Simulation summary

crystal & space group & functional & formation energy [eV per atom] \\
\hline
Zr₆Pd₂Hg & I4/mmm, no. 139 & r2SCAN & -0.40 \\
Ni₂CuB₂ & P3̄m1, no. 164 & r2SCAN & -0.02 \\
RuNbO4 & I41md & r2SCAN & -2.12 \\
Ac₄PoTe₅ & Pmc2₁, no. 26 & r2SCANh & -1.96 \\